Relaxed structures from a DFT study of an ordered alloy with Si on 1 of 8 As sites in GaAs (F-43m); neutral Ga8As7Si cell of symmetry F-43m, in shear on (111) along [11-2]

They can include metastable forms, forms that only their symmetry keeps from distorting, and reference structures, such as a clean host or a free molecule. Many lattices were held, and may come from another functional.

The crystal with its guest (Ga8As7Si), relaxed in r2SCAN with the lattice free:
{"group": "F-43m", "cell": {"a": 11.323}, "sites": [["As", "4d", 0.25, 0.25, 0.75], ["As", "24f", 0, 0, 0.2484], ["Ga", "16e", 0.1245, 0.1245, 0.6245], ["Ga", "16e", 0.1281, 0.1281, 0.1281], ["Si", "4c", 0.25, 0.25, 0.25]]}

The crystal with its guest (Ga8As7Si), relaxed in r2SCAN with its shear strain held at 1.4% and its other strains free:
{"group": "Cm", "cell": {"a": 13.803, "b": 8.023, "c": 8.054, "beta": 125.52}, "sites": [["As", "2a", 0.3736, 0, 0.1239], ["As", "2a", 0.3751, 0, 0.6253], ["As", "2a", 0.3768, 0.5, 0.6269], ["As", "4b", 0.1251, 0.2484, 0.6268], ["As", "4b", 0.1252, 0.2485, 0.1239], ["Ga", "2a", 0.0005, 0.5, 0.0012], ["Ga", "2a", 0.0005, 0.5, 0.4995], ["Ga", "2a", 0.4964, 0.5, 0.002], ["Ga", "2a", 0.4964, 0.5, 0.4901], ["Ga", "4b", 0.2493, 0.251, 0.4992], ["Ga", "4b", 0.2531, 0.2559, 0.0028], ["Si", "2a", 0.3752, 0.5, 0.1254]]}

The crystal with its guest (Ga8As7Si), relaxed in r2SCAN with its shear strain held at 3.5% and its other strains free:
{"group": "Cm", "cell": {"a": 13.712, "b": 8.048, "c": 8.126, "beta": 125.96}, "sites": [["As", "2a", 0.3738, 0, 0.1243], ["As", "2a", 0.3757, 0, 0.626], ["As", "2a", 0.3772, 0.5, 0.6275], ["As", "4b", 0.1254, 0.2483, 0.627], ["As", "4b", 0.1254, 0.2483, 0.1247], ["Ga", "2a", 0.0005, 0.5, 0.001], ["Ga", "2a", 0.0006, 0.5, 0.4994], ["Ga", "2a", 0.4955, 0.5, 0.0008], ["Ga", "2a", 0.4957, 0.5, 0.4894], ["Ga", "4b", 0.2493, 0.2508, 0.4991], ["Ga", "4b", 0.2529, 0.2554, 0.0022], ["Si", "2a", 0.3751, 0.5, 0.1259]]}

The crystal with its guest (Ga8As7Si), relaxed in r2SCAN with its shear strain held at 7% and its other strains free:
{"group": "Cm", "cell": {"a": 13.566, "b": 8.093, "c": 8.245, "beta": 126.75}, "sites": [["As", "2a", 0.374, 0, 0.1249], ["As", "2a", 0.3761, 0, 0.6268], ["As", "2a", 0.3778, 0.5, 0.6283], ["As", "4b", 0.1256, 0.2483, 0.6273], ["As", "4b", 0.1259, 0.2485, 0.1257], ["Ga", "2a", 0.0003, 0.5, 0.0006], ["Ga", "2a", 0.0003, 0.5, 0.4992], ["Ga", "2a", 0.4948, 0.5, 0.9992], ["Ga", "2a", 0.4948, 0.5, 0.4884], ["Ga", "4b", 0.2489, 0.2507, 0.4986], ["Ga", "4b", 0.2528, 0.2549, 0.0015], ["Si", "2a", 0.3754, 0.5, 0.1264]]}

The crystal with its guest (Ga8As7Si), relaxed in r2SCAN with its shear strain held at 10.5% and its other strains free:
{"group": "Cm", "cell": {"a": 13.439, "b": 8.145, "c": 8.365, "beta": 127.69}, "sites": [["As", "2a", 0.3742, 0, 0.125], ["As", "2a", 0.3765, 0, 0.6271], ["As", "2a", 0.3784, 0.5, 0.629], ["As", "4b", 0.1259, 0.2484, 0.6274], ["As", "4b", 0.1262, 0.2485, 0.1263], ["Ga", "2a", 0.0001, 0.5, 0.499], ["Ga", "2a", 0.0001, 0.5, 0.0001], ["Ga", "2a", 0.4942, 0.5, 0.9984], ["Ga", "2a", 0.4942, 0.5, 0.4881], ["Ga", "4b", 0.2486, 0.2506, 0.4983], ["Ga", "4b", 0.2527, 0.2545, 0.0014], ["Si", "2a", 0.3754, 0.5, 0.1265]]}

The crystal with its guest (Ga8As7Si), relaxed in r2SCAN with its shear strain held at 14% and its other strains free:
{"group": "Cm", "cell": {"a": 13.329, "b": 8.193, "c": 8.487, "beta": 128.71}, "sites": [["As", "2a", 0.3746, 0, 0.1253], ["As", "2a", 0.3769, 0, 0.6276], ["As", "2a", 0.3789, 0.5, 0.6294], ["As", "4b", 0.1263, 0.2484, 0.6276], ["As", "4b", 0.1266, 0.2486, 0.127], ["Ga", "2a", 0.4935, 0.5, 0.9973], ["Ga", "2a", 0.4936, 0.5, 0.4876], ["Ga", "2a", 0.4999, 0, 0.4989], ["Ga", "2a", 0.4999, 0, 0.9996], ["Ga", "4b", 0.2482, 0.2505, 0.4979], ["Ga", "4b", 0.2526, 0.2541, 0.0013], ["Si", "2a", 0.3756, 0.5, 0.1268]]}

The crystal with its guest (Ga8As7Si), relaxed in r2SCAN with its shear strain held at 17.5% and its other strains free:
{"group": "Cm", "cell": {"a": 13.232, "b": 8.238, "c": 8.61, "beta": 129.77}, "sites": [["As", "2a", 0.375, 0, 0.1257], ["As", "2a", 0.3776, 0, 0.6284], ["As", "2a", 0.3795, 0.5, 0.6299], ["As", "4b", 0.1267, 0.2484, 0.6276], ["As", "4b", 0.1271, 0.2485, 0.1277], ["Ga", "2a", 0.4926, 0.5, 0.9964], ["Ga", "2a", 0.4927, 0.5, 0.4868], ["Ga", "2a", 0.4996, 0, 0.4988], ["Ga", "2a", 0.4998, 0, 0.9995], ["Ga", "4b", 0.2478, 0.2503, 0.4976], ["Ga", "4b", 0.2522, 0.2537, 0.001], ["Si", "2a", 0.3756, 0.5, 0.1266]]}

The crystal with its guest (Ga8As7Si), relaxed in r2SCAN with its shear strain held at 21% and its other strains free:
{"group": "Cm", "cell": {"a": 13.147, "b": 8.283, "c": 8.734, "beta": 130.88}, "sites": [["As", "2a", 0.3754, 0, 0.1262], ["As", "2a", 0.3786, 0, 0.6294], ["As", "2a", 0.38, 0.5, 0.6304], ["As", "4b", 0.127, 0.2482, 0.6276], ["As", "4b", 0.1276, 0.2484, 0.1284], ["Ga", "2a", 0.4917, 0.5, 0.4858], ["Ga", "2a", 0.4919, 0.5, 0.9957], ["Ga", "2a", 0.4994, 0, 0.4988], ["Ga", "2a", 0.4997, 0, 0.9996], ["Ga", "4b", 0.2476, 0.2501, 0.4974], ["Ga", "4b", 0.2518, 0.2533, 0.0005], ["Si", "2a", 0.3754, 0.5, 0.1262]]}

The crystal with its guest (Ga8As7Si), relaxed in r2SCAN with its shear strain held at 24.5% and its other strains free:
{"group": "Cm", "cell": {"a": 13.075, "b": 8.329, "c": 8.857, "beta": 132.04}, "sites": [["As", "2a", 0.3756, 0, 0.1262], ["As", "2a", 0.3793, 0, 0.63], ["As", "2a", 0.3811, 0.5, 0.6314], ["As", "4b", 0.1275, 0.2482, 0.6276], ["As", "4b", 0.128, 0.2484, 0.129], ["Ga", "2a", 0.4911, 0.5, 0.4851], ["Ga", "2a", 0.4913, 0.5, 0.9956], ["Ga", "2a", 0.4991, 0, 0.4985], ["Ga", "2a", 0.4992, 0, 0.9992], ["Ga", "4b", 0.2473, 0.2503, 0.4972], ["Ga", "4b", 0.2513, 0.2531, 0.0004], ["Si", "2a", 0.375, 0.5, 0.1256]]}

The crystal with its guest (Ga8As7Si), relaxed in r2SCAN with its shear strain held at 28% and its other strains free:
{"group": "Cm", "cell": {"a": 13.023, "b": 8.369, "c": 8.984, "beta": 133.24}, "sites": [["As", "2a", 0.3761, 0, 0.1265], ["As", "2a", 0.3804, 0, 0.6308], ["As", "2a", 0.3823, 0.5, 0.6325], ["As", "4b", 0.1282, 0.2481, 0.6275], ["As", "4b", 0.1285, 0.2482, 0.1299], ["Ga", "2a", 0.4902, 0.5, 0.4841], ["Ga", "2a", 0.4903, 0.5, 0.9953], ["Ga", "2a", 0.4988, 0, 0.999], ["Ga", "2a", 0.4988, 0, 0.4983], ["Ga", "4b", 0.247, 0.2505, 0.4969], ["Ga", "4b", 0.2506, 0.2528, 0], ["Si", "2a", 0.3745, 0.5, 0.1249]]}

The crystal with its guest (Ga8As7Si), relaxed in r2SCAN with its shear strain held at 31.5% and its other strains free:
{"group": "Cm", "cell": {"a": 12.986, "b": 8.403, "c": 9.114, "beta": 134.46}, "sites": [["As", "2a", 0.3772, 0, 0.1274], ["As", "2a", 0.3819, 0, 0.6319], ["As", "2a", 0.3835, 0.5, 0.6335], ["As", "4b", 0.1291, 0.2479, 0.1308], ["As", "4b", 0.1292, 0.2479, 0.6275], ["Ga", "2a", 0.4887, 0.5, 0.9947], ["Ga", "2a", 0.4889, 0.5, 0.4828], ["Ga", "2a", 0.4987, 0, 0.999], ["Ga", "2a", 0.4988, 0, 0.4986], ["Ga", "4b", 0.2464, 0.2506, 0.4962], ["Ga", "4b", 0.2497, 0.2522, 0.9994], ["Si", "2a", 0.3737, 0.5, 0.1242]]}

The crystal with its guest (Ga8As7Si), relaxed in r2SCAN with its shear strain held at 38.5% and its other strains free:
{"group": "Cm", "cell": {"a": 12.821, "b": 8.443, "c": 8.84, "beta": 133.01}, "sites": [["As", "2a", 0.2492, 0, 0.8619], ["As", "2a", 0.2495, 0.5, 0.3696], ["As", "2a", 0.2496, 0.5, 0.8615], ["As", "4b", 0.0032, 0.2472, 0.8721], ["As", "4b", 0.4957, 0.2473, 0.3637], ["Ga", "2a", 0.0009, 0.5, 0.0033], ["Ga", "2a", 0.0082, 0, 0.0235], ["Ga", "2a", 0.4932, 0, 0.5085], ["Ga", "2a", 0.4994, 0.5, 0.5014], ["Ga", "4b", 0.2501, 0.2505, 0.0044], ["Ga", "4b", 0.2514, 0.2501, 0.5053], ["Si", "2a", 0.2491, 0, 0.3792]]}

The crystal with its guest (Ga8As7Si), relaxed in r2SCAN with its shear strain held at 42% and its other strains free:
{"group": "Cm", "cell": {"a": 12.73, "b": 8.46, "c": 8.624, "beta": 131.74}, "sites": [["As", "2a", 0.2483, 0, 0.8574], ["As", "2a", 0.249, 0.5, 0.3677], ["As", "2a", 0.2494, 0.5, 0.8573], ["As", "4b", 0.0043, 0.2467, 0.8719], ["As", "4b", 0.4941, 0.2469, 0.3601], ["Ga", "2a", 0.0015, 0.5, 0.0051], ["Ga", "2a", 0.01, 0, 0.0283], ["Ga", "2a", 0.4927, 0, 0.5103], ["Ga", "2a", 0.4986, 0.5, 0.5011], ["Ga", "4b", 0.2501, 0.2506, 0.0042], ["Ga", "4b", 0.2523, 0.2516, 0.5094], ["Si", "2a", 0.2488, 0, 0.3818]]}

The crystal with its guest (Ga8As7Si), relaxed in r2SCAN with its shear strain held at 35% and its other strains free:
{"group": "Cm", "cell": {"a": 12.921, "b": 8.421, "c": 9.056, "beta": 134.3}, "sites": [["As", "2a", 0.2496, 0, 0.8651], ["As", "2a", 0.2497, 0.5, 0.8637], ["As", "2a", 0.2499, 0.5, 0.3719], ["As", "4b", 0.0027, 0.2477, 0.8726], ["As", "4b", 0.4971, 0.2477, 0.3666], ["Ga", "2a", 0.0007, 0.5, 0.0028], ["Ga", "2a", 0.007, 0, 0.02], ["Ga", "2a", 0.4932, 0, 0.5059], ["Ga", "2a", 0.4995, 0.5, 0.5013], ["Ga", "4b", 0.25, 0.2505, 0.0038], ["Ga", "4b", 0.2507, 0.2486, 0.5029], ["Si", "2a", 0.2496, 0, 0.3777]]}

The crystal with its guest (Ga8As7Si), relaxed in PBEsol with its shear strain held at 1.4% and its other strains free:
{"group": "Cm", "cell": {"a": 13.78, "b": 8.01, "c": 8.04, "beta": 125.53}, "sites": [["As", "2a", 0.3735, 0, 0.1237], ["As", "2a", 0.3752, 0, 0.6254], ["As", "2a", 0.3769, 0.5, 0.6271], ["As", "4b", 0.1251, 0.2483, 0.6269], ["As", "4b", 0.1252, 0.2483, 0.1238], ["Ga", "2a", 0.0005, 0.5, 0.0013], ["Ga", "2a", 0.0005, 0.5, 0.4994], ["Ga", "2a", 0.4964, 0.5, 0.0021], ["Ga", "2a", 0.4964, 0.5, 0.4902], ["Ga", "4b", 0.2493, 0.251, 0.4992], ["Ga", "4b", 0.2531, 0.2559, 0.0027], ["Si", "2a", 0.3752, 0.5, 0.1254]]}

The crystal with its guest (Ga8As7Si), relaxed in PBEsol with its shear strain held at 3.5% and its other strains free:
{"group": "Cm", "cell": {"a": 13.685, "b": 8.037, "c": 8.11, "beta": 125.94}, "sites": [["As", "2a", 0.3736, 0, 0.1242], ["As", "2a", 0.3755, 0, 0.6261], ["As", "2a", 0.3772, 0.5, 0.6275], ["As", "4b", 0.1253, 0.2482, 0.6272], ["As", "4b", 0.1255, 0.2483, 0.1245], ["Ga", "2a", 0.0004, 0.5, 0.4993], ["Ga", "2a", 0.0005, 0.5, 0.0011], ["Ga", "2a", 0.4958, 0.5, 0.0008], ["Ga", "2a", 0.4958, 0.5, 0.4895], ["Ga", "4b", 0.2491, 0.2508, 0.4989], ["Ga", "4b", 0.253, 0.2556, 0.0022], ["Si", "2a", 0.3753, 0.5, 0.126]]}

The crystal with its guest (Ga8As7Si), relaxed in PBEsol with its shear strain held at 7% and its other strains free:
{"group": "Cm", "cell": {"a": 13.542, "b": 8.081, "c": 8.23, "beta": 126.76}, "sites": [["As", "2a", 0.374, 0, 0.125], ["As", "2a", 0.376, 0, 0.6269], ["As", "2a", 0.3779, 0.5, 0.6284], ["As", "4b", 0.1256, 0.2482, 0.6275], ["As", "4b", 0.126, 0.2483, 0.1255], ["Ga", "2a", 0.0002, 0.5, 0.4992], ["Ga", "2a", 0.0003, 0.5, 0.0006], ["Ga", "2a", 0.4948, 0.5, 0.4884], ["Ga", "2a", 0.4948, 0.5, 0.9991], ["Ga", "4b", 0.2487, 0.2507, 0.4984], ["Ga", "4b", 0.2528, 0.2551, 0.0014], ["Si", "2a", 0.3757, 0.5, 0.1266]]}

The crystal with its guest (Ga8As7Si), relaxed in PBEsol with its shear strain held at 10.5% and its other strains free:
{"group": "Cm", "cell": {"a": 13.413, "b": 8.134, "c": 8.348, "beta": 127.7}, "sites": [["As", "2a", 0.3742, 0, 0.1252], ["As", "2a", 0.3765, 0, 0.6274], ["As", "2a", 0.3784, 0.5, 0.6289], ["As", "4b", 0.1259, 0.2482, 0.6276], ["As", "4b", 0.1263, 0.2484, 0.1262], ["Ga", "2a", 0.0001, 0.5, 0.499], ["Ga", "2a", 0.0002, 0.5, 0.0003], ["Ga", "2a", 0.4941, 0.5, 0.4879], ["Ga", "2a", 0.4942, 0.5, 0.9982], ["Ga", "4b", 0.2484, 0.2506, 0.4981], ["Ga", "4b", 0.2528, 0.2546, 0.0013], ["Si", "2a", 0.3757, 0.5, 0.1267]]}

The crystal with its guest (Ga8As7Si), relaxed in PBEsol with its shear strain held at 14% and its other strains free:
{"group": "Cm", "cell": {"a": 13.301, "b": 8.182, "c": 8.469, "beta": 128.72}, "sites": [["As", "2a", 0.3746, 0, 0.1256], ["As", "2a", 0.377, 0, 0.6279], ["As", "2a", 0.3789, 0.5, 0.6294], ["As", "4b", 0.1263, 0.2481, 0.6278], ["As", "4b", 0.1267, 0.2483, 0.1268], ["Ga", "2a", 0.0001, 0.5, 0], ["Ga", "2a", 0.4933, 0.5, 0.4873], ["Ga", "2a", 0.4934, 0.5, 0.9972], ["Ga", "2a", 0.4999, 0, 0.4991], ["Ga", "4b", 0.248, 0.2504, 0.4976], ["Ga", "4b", 0.2526, 0.2542, 0.0012], ["Si", "2a", 0.3758, 0.5, 0.1268]]}

The crystal with its guest (Ga8As7Si), relaxed in PBEsol with its shear strain held at 17.5% and its other strains free:
{"group": "Cm", "cell": {"a": 13.199, "b": 8.23, "c": 8.589, "beta": 129.78}, "sites": [["As", "2a", 0.3751, 0, 0.1261], ["As", "2a", 0.3778, 0, 0.6288], ["As", "2a", 0.3794, 0.5, 0.6299], ["As", "4b", 0.1267, 0.248, 0.6278], ["As", "4b", 0.1272, 0.2482, 0.1275], ["Ga", "2a", 0.4924, 0.5, 0.4865], ["Ga", "2a", 0.4925, 0.5, 0.9962], ["Ga", "2a", 0.4997, 0, 0.499], ["Ga", "2a", 0.4999, 0, 0.9999], ["Ga", "4b", 0.2476, 0.2503, 0.4972], ["Ga", "4b", 0.2522, 0.2538, 0.0008], ["Si", "2a", 0.3758, 0.5, 0.1266]]}

The crystal with its guest (Ga8As7Si), relaxed in PBEsol with its shear strain held at 21% and its other strains free:
{"group": "Cm", "cell": {"a": 13.109, "b": 8.276, "c": 8.709, "beta": 130.89}, "sites": [["As", "2a", 0.3757, 0, 0.1266], ["As", "2a", 0.3788, 0, 0.63], ["As", "2a", 0.3801, 0.5, 0.6305], ["As", "4b", 0.1271, 0.2479, 0.6279], ["As", "4b", 0.1277, 0.248, 0.1283], ["Ga", "2a", 0.4915, 0.5, 0.4855], ["Ga", "2a", 0.4915, 0.5, 0.9954], ["Ga", "2a", 0.4995, 0, 0.499], ["Ga", "2a", 0.4999, 0, 0.0001], ["Ga", "4b", 0.2473, 0.2501, 0.4969], ["Ga", "4b", 0.2516, 0.2535, 0.0003], ["Si", "2a", 0.3756, 0.5, 0.1263]]}

The crystal with its guest (Ga8As7Si), relaxed in PBEsol with its shear strain held at 24.5% and its other strains free:
{"group": "Cm", "cell": {"a": 13.037, "b": 8.327, "c": 8.831, "beta": 132.08}, "sites": [["As", "2a", 0.3761, 0, 0.1266], ["As", "2a", 0.3798, 0, 0.6305], ["As", "2a", 0.3808, 0.5, 0.6312], ["As", "4b", 0.1276, 0.2478, 0.6279], ["As", "4b", 0.1282, 0.2478, 0.129], ["Ga", "2a", 0.4905, 0.5, 0.4847], ["Ga", "2a", 0.4906, 0.5, 0.9951], ["Ga", "2a", 0.4994, 0, 0.4987], ["Ga", "2a", 0.4998, 0, 0.9999], ["Ga", "4b", 0.247, 0.2501, 0.4967], ["Ga", "4b", 0.2512, 0.2531, 0.0002], ["Si", "2a", 0.375, 0.5, 0.1257]]}

The crystal with its guest (Ga8As7Si), relaxed in PBEsol with its shear strain held at 28% and its other strains free:
{"group": "Cm", "cell": {"a": 12.974, "b": 8.366, "c": 8.953, "beta": 133.27}, "sites": [["As", "2a", 0.3773, 0, 0.1276], ["As", "2a", 0.3815, 0, 0.6319], ["As", "2a", 0.3818, 0.5, 0.632], ["As", "4b", 0.1284, 0.2475, 0.6279], ["As", "4b", 0.1288, 0.2476, 0.13], ["Ga", "2a", 0.489, 0.5, 0.4831], ["Ga", "2a", 0.4891, 0.5, 0.9942], ["Ga", "2a", 0.4994, 0, 0.4988], ["Ga", "2a", 0.4997, 0, 0], ["Ga", "4b", 0.2465, 0.2499, 0.4964], ["Ga", "4b", 0.2504, 0.2523, 0.9997], ["Si", "2a", 0.3741, 0.5, 0.1245]]}

The crystal with its guest (Ga8As7Si), relaxed in PBEsol with its shear strain held at 31.5% and its other strains free:
{"group": "Cm", "cell": {"a": 12.926, "b": 8.394, "c": 9.076, "beta": 134.49}, "sites": [["As", "2a", 0.379, 0, 0.1291], ["As", "2a", 0.3834, 0.5, 0.6335], ["As", "2a", 0.3838, 0, 0.634], ["As", "4b", 0.1295, 0.2471, 0.6281], ["As", "4b", 0.1298, 0.2472, 0.1314], ["Ga", "2a", 0.4869, 0.5, 0.4807], ["Ga", "2a", 0.4872, 0.5, 0.993], ["Ga", "2a", 0.4993, 0, 0.4988], ["Ga", "2a", 0.4994, 0, 0.9999], ["Ga", "4b", 0.246, 0.2498, 0.496], ["Ga", "4b", 0.249, 0.2512, 0.9987], ["Si", "2a", 0.3726, 0.5, 0.1227]]}

The crystal with its guest (Ga8As7Si), relaxed in PBEsol with its shear strain held at 35% and its other strains free:
{"group": "Cm", "cell": {"a": 12.841, "b": 8.42, "c": 8.992, "beta": 134.26}, "sites": [["As", "2a", 0.2497, 0, 0.8631], ["As", "2a", 0.2498, 0.5, 0.3689], ["As", "2a", 0.2499, 0.5, 0.8641], ["As", "4b", 0.0021, 0.2468, 0.8711], ["As", "4b", 0.4976, 0.2467, 0.3666], ["Ga", "2a", 0.0007, 0.5, 0.0019], ["Ga", "2a", 0.0068, 0, 0.022], ["Ga", "2a", 0.4937, 0, 0.5092], ["Ga", "2a", 0.4994, 0.5, 0.5003], ["Ga", "4b", 0.2501, 0.2498, 0.0044], ["Ga", "4b", 0.2503, 0.2503, 0.5035], ["Si", "2a", 0.2497, 0, 0.3793]]}

The crystal with its guest (Ga8As7Si), relaxed in PBEsol with its shear strain held at 29.75% and its other strains free:
{"group": "Cm", "cell": {"a": 12.949, "b": 8.379, "c": 9.015, "beta": 133.88}, "sites": [["As", "2a", 0.3782, 0, 0.1285], ["As", "2a", 0.3824, 0, 0.6328], ["As", "2a", 0.3828, 0.5, 0.6328], ["As", "4b", 0.1291, 0.2474, 0.6281], ["As", "4b", 0.1292, 0.2473, 0.1306], ["Ga", "2a", 0.488, 0.5, 0.9933], ["Ga", "2a", 0.4883, 0.5, 0.4821], ["Ga", "2a", 0.4992, 0, 0.4988], ["Ga", "2a", 0.4995, 0, 0.9997], ["Ga", "4b", 0.2463, 0.25, 0.4962], ["Ga", "4b", 0.2497, 0.2518, 0.9993], ["Si", "2a", 0.3733, 0.5, 0.1236]]}

The crystal with its guest (Ga8As7Si), relaxed in RPBE with its shear strain held at 1.4% and its other strains free:
{"group": "Cm", "cell": {"a": 14.127, "b": 8.21, "c": 8.243, "beta": 125.53}, "sites": [["As", "2a", 0.3735, 0, 0.1237], ["As", "2a", 0.3751, 0, 0.6253], ["As", "2a", 0.3769, 0.5, 0.627], ["As", "4b", 0.1251, 0.2483, 0.6268], ["As", "4b", 0.1252, 0.2484, 0.1238], ["Ga", "2a", 0.0005, 0.5, 0.0015], ["Ga", "2a", 0.0006, 0.5, 0.4994], ["Ga", "2a", 0.4961, 0.5, 0.4891], ["Ga", "2a", 0.4961, 0.5, 0.0026], ["Ga", "4b", 0.2493, 0.2511, 0.4992], ["Ga", "4b", 0.2534, 0.2567, 0.0032], ["Si", "2a", 0.3752, 0.5, 0.1254]]}

The crystal with its guest (Ga8As7Si), relaxed in RPBE with its shear strain held at 3.5% and its other strains free:
{"group": "Cm", "cell": {"a": 14.032, "b": 8.236, "c": 8.316, "beta": 125.95}, "sites": [["As", "2a", 0.3736, 0, 0.1241], ["As", "2a", 0.3754, 0, 0.6258], ["As", "2a", 0.3773, 0.5, 0.6275], ["As", "4b", 0.1253, 0.2483, 0.6271], ["As", "4b", 0.1254, 0.2484, 0.1245], ["Ga", "2a", 0.0005, 0.5, 0.0012], ["Ga", "2a", 0.0005, 0.5, 0.4994], ["Ga", "2a", 0.4955, 0.5, 0.0013], ["Ga", "2a", 0.4955, 0.5, 0.4884], ["Ga", "4b", 0.2491, 0.251, 0.4989], ["Ga", "4b", 0.2534, 0.2563, 0.0027], ["Si", "2a", 0.3753, 0.5, 0.1259]]}

The crystal with its guest (Ga8As7Si), relaxed in RPBE with its shear strain held at 7% and its other strains free:
{"group": "Cm", "cell": {"a": 13.887, "b": 8.28, "c": 8.439, "beta": 126.76}, "sites": [["As", "2a", 0.3739, 0, 0.1247], ["As", "2a", 0.3758, 0, 0.6265], ["As", "2a", 0.3779, 0.5, 0.6282], ["As", "4b", 0.1256, 0.2483, 0.6274], ["As", "4b", 0.1258, 0.2485, 0.1254], ["Ga", "2a", 0.0003, 0.5, 0.0007], ["Ga", "2a", 0.0004, 0.5, 0.4993], ["Ga", "2a", 0.4946, 0.5, 0.9996], ["Ga", "2a", 0.4947, 0.5, 0.4876], ["Ga", "4b", 0.2487, 0.2509, 0.4985], ["Ga", "4b", 0.2533, 0.2557, 0.0022], ["Si", "2a", 0.3756, 0.5, 0.1264]]}

The crystal with its guest (Ga8As7Si), relaxed in RPBE with its shear strain held at 10.5% and its other strains free:
{"group": "Cm", "cell": {"a": 13.755, "b": 8.33, "c": 8.562, "beta": 127.68}, "sites": [["As", "2a", 0.3741, 0, 0.125], ["As", "2a", 0.3763, 0, 0.627], ["As", "2a", 0.3784, 0.5, 0.6287], ["As", "4b", 0.1259, 0.2483, 0.6275], ["As", "4b", 0.1261, 0.2485, 0.1261], ["Ga", "2a", 0.0002, 0.5, 0.4991], ["Ga", "2a", 0.0002, 0.5, 0.0003], ["Ga", "2a", 0.4939, 0.5, 0.9985], ["Ga", "2a", 0.4941, 0.5, 0.4871], ["Ga", "4b", 0.2484, 0.2507, 0.4982], ["Ga", "4b", 0.2532, 0.2552, 0.0021], ["Si", "2a", 0.3755, 0.5, 0.1265]]}

The crystal with its guest (Ga8As7Si), relaxed in RPBE with its shear strain held at 14% and its other strains free:
{"group": "Cm", "cell": {"a": 13.643, "b": 8.376, "c": 8.688, "beta": 128.68}, "sites": [["As", "2a", 0.3744, 0, 0.1254], ["As", "2a", 0.3768, 0, 0.6276], ["As", "2a", 0.3789, 0.5, 0.6292], ["As", "4b", 0.1262, 0.2483, 0.6275], ["As", "4b", 0.1265, 0.2485, 0.1268], ["Ga", "2a", 0, 0.5, 0.4992], ["Ga", "2a", 0, 0.5, 0], ["Ga", "2a", 0.4932, 0.5, 0.9975], ["Ga", "2a", 0.4934, 0.5, 0.4864], ["Ga", "4b", 0.2481, 0.2506, 0.4978], ["Ga", "4b", 0.253, 0.2548, 0.0019], ["Si", "2a", 0.3756, 0.5, 0.1265]]}

The crystal with its guest (Ga8As7Si), relaxed in RPBE with its shear strain held at 17.5% and its other strains free:
{"group": "Cm", "cell": {"a": 13.545, "b": 8.422, "c": 8.816, "beta": 129.73}, "sites": [["As", "2a", 0.3748, 0, 0.1257], ["As", "2a", 0.3774, 0, 0.6283], ["As", "2a", 0.3796, 0.5, 0.6299], ["As", "4b", 0.1266, 0.2482, 0.6275], ["As", "4b", 0.127, 0.2484, 0.1276], ["Ga", "2a", 0.4924, 0.5, 0.997], ["Ga", "2a", 0.4925, 0.5, 0.4855], ["Ga", "2a", 0.4998, 0, 0.4992], ["Ga", "2a", 0.4999, 0, 0.9999], ["Ga", "4b", 0.2478, 0.2506, 0.4975], ["Ga", "4b", 0.2527, 0.2543, 0.0015], ["Si", "2a", 0.3754, 0.5, 0.1264]]}

The crystal with its guest (Ga8As7Si), relaxed in RPBE with its shear strain held at 21% and its other strains free:
{"group": "Cm", "cell": {"a": 13.463, "b": 8.467, "c": 8.945, "beta": 130.84}, "sites": [["As", "2a", 0.3752, 0, 0.126], ["As", "2a", 0.3781, 0, 0.6289], ["As", "2a", 0.3804, 0.5, 0.6306], ["As", "4b", 0.127, 0.2482, 0.6275], ["As", "4b", 0.1274, 0.2483, 0.1283], ["Ga", "2a", 0.4916, 0.5, 0.4846], ["Ga", "2a", 0.4918, 0.5, 0.9967], ["Ga", "2a", 0.4997, 0, 0.499], ["Ga", "2a", 0.4998, 0, 0.9997], ["Ga", "4b", 0.2476, 0.2506, 0.4973], ["Ga", "4b", 0.2523, 0.2539, 0.0012], ["Si", "2a", 0.3751, 0.5, 0.1259]]}

The crystal with its guest (Ga8As7Si), relaxed in RPBE with its shear strain held at 24.5% and its other strains free:
{"group": "Cm", "cell": {"a": 13.396, "b": 8.51, "c": 9.075, "beta": 132.01}, "sites": [["As", "2a", 0.3757, 0, 0.1262], ["As", "2a", 0.379, 0, 0.6296], ["As", "2a", 0.3813, 0.5, 0.6315], ["As", "4b", 0.1275, 0.2481, 0.6275], ["As", "4b", 0.1279, 0.2482, 0.129], ["Ga", "2a", 0.4909, 0.5, 0.4837], ["Ga", "2a", 0.491, 0.5, 0.9965], ["Ga", "2a", 0.4994, 0, 0.4988], ["Ga", "2a", 0.4995, 0, 0.9995], ["Ga", "4b", 0.2473, 0.2507, 0.4971], ["Ga", "4b", 0.2517, 0.2536, 0.0009], ["Si", "2a", 0.3747, 0.5, 0.1253]]}

The crystal with its guest (Ga8As7Si), relaxed in RPBE with its shear strain held at 28% and its other strains free:
{"group": "Cm", "cell": {"a": 13.349, "b": 8.548, "c": 9.208, "beta": 133.21}, "sites": [["As", "2a", 0.3763, 0, 0.1266], ["As", "2a", 0.3801, 0, 0.6305], ["As", "2a", 0.3824, 0.5, 0.6325], ["As", "4b", 0.1282, 0.248, 0.6275], ["As", "4b", 0.1284, 0.248, 0.1297], ["Ga", "2a", 0.49, 0.5, 0.9963], ["Ga", "2a", 0.49, 0.5, 0.4827], ["Ga", "2a", 0.4992, 0, 0.9993], ["Ga", "2a", 0.4992, 0, 0.4986], ["Ga", "4b", 0.2469, 0.2508, 0.4968], ["Ga", "4b", 0.2509, 0.2532, 0.0004], ["Si", "2a", 0.3741, 0.5, 0.1246]]}

The crystal with its guest (Ga8As7Si), relaxed in RPBE with its shear strain held at 31.5% and its other strains free:
{"group": "Cm", "cell": {"a": 13.315, "b": 8.574, "c": 9.343, "beta": 134.43}, "sites": [["As", "2a", 0.3772, 0, 0.1273], ["As", "2a", 0.3817, 0, 0.6319], ["As", "2a", 0.3841, 0.5, 0.6342], ["As", "4b", 0.1292, 0.2478, 0.131], ["As", "4b", 0.1292, 0.2478, 0.6276], ["Ga", "2a", 0.4885, 0.5, 0.9958], ["Ga", "2a", 0.4887, 0.5, 0.481], ["Ga", "2a", 0.4987, 0, 0.999], ["Ga", "2a", 0.4987, 0, 0.4983], ["Ga", "4b", 0.2465, 0.2509, 0.4964], ["Ga", "4b", 0.2497, 0.2526, 0.9995], ["Si", "2a", 0.3733, 0.5, 0.1235]]}
